formula, space group, case, functional, remark, result
Cd3ZnS3Se, Amm2, "Mn substituting for Zn, 1 in 4", r2SCAN, -, net spin moment of the cell 5 μB; largest spin moment on one atom 4.426 μB
LaTi₂Rh₂, No. 139, "(100) facet, slab thickness = 6.4 Å", AM05, doubtful: it includes the strain energy of another functional's geometry, surface energy 1.82 J/m²